DFT results

Compound & Space group & Method & Result \\
\hline
Y2InSn & Amm2 & r²SCAN & NN In–Sn separation 2.93 Å; NN Y–In separation 3.13 Å; NN Y–Sn separation 3.16 Å \\
CoMn$_{4}$O$_{8}$ & R$\bar{3}$m, no. 166 & r²SCAN+U & NN Mn–O separation 1.91 Å; NN Co–O separation 2.07 Å \\
Ta4Mo3 & I4/mmm & r²SCAN & NN Ta–Mo separation 2.76 Å \\
Au$_{2}$Te$_{3}$Y & C2/m, no. 12 & r²SCAN+rVV10 & NN Au–Te separation 2.67 Å; NN Y–Te separation 3.02 Å \\